1. cubic perovskite NbO3Sr(310) surface: r²SCAN surface energy per unit area 1.33 J/m2
2. luzonite-type Ga3InN4(221) surface: r²SCAN (remark: may be polar) surface energy per unit area 2.29 J/m2
3. NaAlP2S6 (space group Fdd2), (110) surface: r²SCAN surface energy per unit area 0.22 J/m2
4. LiSSb(101) surface (space group No. 129): r2SCAN+rVV10 surface energy per unit area 0.35 J/m2